Compound; Symmetry; System; Method; net Bader charge on Ca in the ground state [e]
GaN (gallium nitride); -; substitutional scandium impurity at the gallium site adjacent to a substitutional calcium impurity at the gallium site, charge -1, atom: Ca with 4 N at 2.22 to 2.24 Å, part of the defect; r2SCAN; 1.42
monoclinic HfO2; P21/c; Ca on Hf's site next to S on O's site, charge +2, on the O site with 3 Hf at 2.04 to 2.14 Å, atom: Ca with 6 O at 2.13 to 2.34 Å and 1 S at 2.82 Å, part of the defect; r2SCAN; 1.56